DFT results

- amorphous sp²-BN, one H2 molecule, lowest-energy site in one cell, centered 2.99 Å from the nearest atom of the pristine glass, shortest contact H–N 2.99 Å: r2SCAN on r2SCAN+rVV10 geometries (remark: not checked against measurements; the glass is a bond-switching model; for the intact gas, which may also react with the glass) solution energy (from the free gas, negative if bound) -0.07 eV
- CuAl2 [I4/mcm], interstitial N, most stable site, N next to 4 Al, N taken from N2 gas: PBEsol on rescaled r2SCAN geometries (remark: not checked against measurements) solution energy (without zero-point energy) -1.29 eV, solution energy (with zero-point energy from r2SCAN) -1.25 eV
- dititanium nitride [P4₂/mnm, #136], substitutional Si on the Ti site, chemical potentials bounded by the elemental phases or spontaneous vacancy formation, competing compounds not considered: r2SCAN (remark: not checked against measurements) solution energy (Ti-rich, Si from bulk Si) 3.40 eV, solution energy (N-rich, Si from bulk Si) 1.20 eV
- interstitial Tl atom in amorphous hydrogenated silicon nitride, a-SiN:H, containing 20 at.% H, charge state 0, averaged over the lowest-energy site in each cell: PBEsol on r2SCAN geometries (remark: not checked against measurements; the glass is a bond-switching model; the guest binds to a flaw of the glass in some cells) solution energy (against bulk Tl) 1.75 eV, solution energy (against a free Tl atom) -0.63 eV
- cobalt disilicide [Fm-3m, #225], substitutional Ni on the Si site, chemical potentials bounded by the elemental phases or spontaneous vacancy formation, competing compounds not considered: RPBE on r2SCAN geometries (remark: not checked against measurements) solution energy (Co-rich, Ni from bulk Ni) 0.36 eV, solution energy (Si-rich, Ni from bulk Ni) 0.98 eV
- a-SiBCN containing 8 at.% H (Si₂₈B₂₄N₅₄C₈H₁₀ cell), one Ne atom, lowest-energy site in one cell, centered 2.4 Å from the nearest atom of the pristine glass, shortest contact Ne–H 2.42 Å: rev-vdW-DF2 on r2SCAN+rVV10 geometries (remark: not checked against measurements; the glass is a bond-switching model) solution energy (from the free gas, negative if bound) -0.10 eV
- single In impurity atom in a bond-switched amorphous SiO₂ network at ordinary density, charge state 0, averaged over the lowest-energy site in each cell: r2SCAN+rVV10 on r2SCAN geometries (remark: not checked against measurements; the glass is a bond-switching model) solution energy (against bulk In) 2.00 eV, solution energy (against a free In atom) -0.64 eV
- diniobium nitride [P-31m, #162], substitutional Ru on the N site, energetically preferred inequivalent site, rich-limit μ set by the bulk elements or by vacancies forming spontaneously, secondary compounds excluded: optB86b-vdW on r2SCAN geometries (remark: not checked against measurements) solution energy (Nb-rich, Ru from bulk Ru) 3.92 eV, solution energy (N-rich, Ru from bulk Ru) 7.07 eV
- nickel monoaluminide [Pm-3m, #221], substitutional Ge on the Al site, chemical potentials bounded by the elemental phases or spontaneous vacancy formation, competing compounds not considered: PBEsol on r2SCAN geometries (remark: not checked against measurements) solution energy (Ni-rich, Ge from bulk Ge) -0.47 eV, solution energy (Al-rich, Ge from bulk Ge) 0.65 eV
- single La atom inserted into the a-Si:H network at 10 at.% H, defect charge +1, E_F at mid-gap, mean over cells (lowest-energy site in each): DD-PBE0 on r2SCAN geometries (remark: not checked against measurements; a learned potential made the glass; the glass settled further in some cells) solution energy (against a free La atom) -5.90 eV
- zirconium nitride [Fm-3m, #225], fluorine trapped by the zirconium vacancy, vacancy creation plus F insertion beside 3 Zr and 4 N, HF dissociating to supply F and give off H₂, removed Zr at the pure element's chemical potential: r2SCAN (remark: not checked against measurements) solution energy (without zero-point energy) 3.66 eV, solution energy (with zero-point energy) 3.63 eV
- interstitial Rh in amorphous Cu₅₀Ta₅₀, atom relaxed after insertion at the largest voids, unweighted mean over sites: PBEsol on r2SCAN geometries (remark: not checked against measurements; a learned potential made the glass) solution energy (against bulk Rh) -0.37 eV, solution energy at the easiest hop's saddle (against bulk Rh) 0.87 eV